With r2SCAN meta-GGA, we obtain for K4Na2SbBi (space group P-6m2, #187) (-1.2% [1-100] uniaxial strain) a volume of 38.2 Å³/atom.